DFT results

| Compound | Case | Functional | Remark | Result |
|---|---|---|---|---|
| gas-phase reaction In(dmap) → In + dmap | dmap: 1-dimethylamino-2-propoxo | PBE0-D3(BJ) | - | In-O distance to the leaving ligand in the reactant 2.074 Å; In-N distance to the leaving ligand in the reactant 2.583 Å; total Wiberg-Mayer bond order to the leaving ligand 0.99; Bader charge on the leaving ligand in the reactant -0.67 e; electronic dissociation energy to unrelaxed fragments 405 kJ/mol |
| amorphous multicomponent oxide with In, Ga and Zn cations in a mole ratio of 2:1:2 | Zn atom (bonded to 3 O and 1 H; to 4 O without the defect; 1.75 Å from the defect) at an O vacancy holding one H (charge -1; as H on metal; the missing O was bonded to 2 Ga and 1 Zn; nearest metals Zn at 1.7 Å, Ga at 1.8 Å, Ga at 2.6 Å, Zn at 2.9 Å and In at 3.2 Å) | r²SCAN | not checked against measurements; a learned potential made the glass; it may ionize in a larger cell; metals trap two of the electrons, and in HSE06 such forms are almost never as stable as charge +1; includes a lasting rearrangement of the glass; without the cell's charged background, about 0.2 eV higher per unit of positive charge; with the core hole its sign may differ | initial-state Zn 1s binding-energy shift (relative to its element's mean in the defect-free film) 0.71 eV; initial-state Zn 1s binding-energy shift (relative to the same atom without the defect) 0.38 eV |
| amorphous multicomponent oxide with In, Ga and Zn cations in a mole ratio of 3:1:1 | O atom (bonded to 3 In and 1 Zn; 2.94 Å from the defect) at interstitial H (charge -1; as H on metal; nearest metals Zn at 1.6 Å, Zn at 1.7 Å, In at 2.6 Å, In at 2.7 Å and In at 3.5 Å) | r²SCAN | such values missed their lab check; a learned potential made the glass; usually not the lowest form at this charge; includes a lasting rearrangement of the glass | quadrupole coupling C_Q of ¹⁷O 2.47 MHz; field-gradient asymmetry η 0.29 |
| Mo(CH3NCH2)(N(CH3)2)3 adsorbed on Mo(110) | - | optB88-vdW//rev-vdW-DF2 | the same calculation in rev-vdW-DF2 missed its lab check | formation energy (against Mo(s), CH4(g), NH3(g) and H2(g)) 4.45 eV |
| bare Si(100) p(2×2) surface with tilted dimers | C atom (bonded to H, C and S, and to Si of the surface; one of 2 alike) of intact adsorbed thiophene, coverage 0.85 per nm² | PBEsol ΔSCF on r²SCAN+rVV10 geometries | not checked against measurements | core-level C 1s binding-energy shift (relative to C bonded to H, C and S in gaseous thiophene) -1.10 eV |
| wurtzite Al0.67Sc0.33N with Y on 16.7% of the cation sites | (0001) film at +3% biaxial strain, one quasi-random Al24Sc16Y8N48 cell | HSE06 on r²SCAN+rVV10 geometries | this method missed its lab check | calculated band gap (counting any defect levels) 3.08 eV |
| oxygen-deficient Ba-doped rutile TiO2 (2 Ti-site Ba and 2 O vacancies in 8 f.u.) | lowest arrangement found, stress-free, space group Ima2, the ideal rutile cell's axes a ≤ b | GGA-PBEsol | the same calculation in r2SCAN+rVV10 missed its lab check; the rutile cell is probably only metastable; the rutile cell is partly reconstructed; functionals give different space groups; undoped rutile TiO2 comes out much too soft | soft-mode frequency along a 195 cm-1; soft-mode frequency along b 195 cm-1; soft-mode frequency along c 174 cm-1; soft-mode share of the ionic permittivity along a 0.11; soft-mode share of the ionic permittivity along b 0.11; soft-mode share of the ionic permittivity along c 0.29 |
| H-transfer step from adsorbed CH3NCCH2 to the Ru(10-11) surface, CH3NCCH2* → CH3NCCH* + H* | - | RPBE//rev-vdW-DF2 | - | activation barrier from the adsorbed reactant 0.51 eV; energy of the transition state relative to the gas-phase reactant -1.63 eV |
| reaction SiN(CH3)2* → N(CH3)2* + Si* on Si-terminated hexagonal MoSi2(10-11) | - | harmonic transition-state theory on RPBE//rev-vdW-DF2 | - | log10 of the forward rate constant in s⁻¹ (200 °C) 2.1; log10 of the forward rate constant in s⁻¹ (300 °C) 3.8; log10 of the forward rate constant in s⁻¹ (400 °C) 5.0; log10 of the backward rate constant in s⁻¹ (300 °C, per site at unit coverages) 6.5 |
| InGaZnO4 (amorphous, low density, 5.24 g/cm³) | In atom (bonded to 5 O at 2.07 to 2.35 Å), defect-free, quenched sample 3 | r²SCAN | such values missed their lab check, which had only other elements; a learned potential made the glass | quadrupole coupling C_Q of ¹¹⁵In -214 MHz; field-gradient asymmetry η 0.29 |
| interface-adjacent O vacancy for o-Hf0.5Zr0.5O2(100) on a-SiO2 | 4.4 Å into the amorphous SiO2 from interface 1, at a site bonded to 2 Si | HSE | one site in one model | net spin moment (charge state +1) 1 μB; shortest distance across the vacancy, Si-Si (charge state +1) 5.67 Å; largest Hirshfeld spin of one atom, on Si (charge state +1) 0.58 μB |
| zinc-blende gallium(III) phosphide | La-for-Ga substitution | HSE | this charge state isn't settled | distance from the La atom to its nearest neighbour, P (charge +2) 2.75 Å; displacement of the La atom from the lattice site (charge +2) 1.08 Å; distance from the La atom to its nearest neighbour, P (charge +1) 2.71 Å; displacement of the La atom from the lattice site (charge +1) 0.86 Å; distance from the La atom to its nearest neighbour, P (charge 0) 2.66 Å; displacement of the La atom from the lattice site (charge 0) 0.94 Å |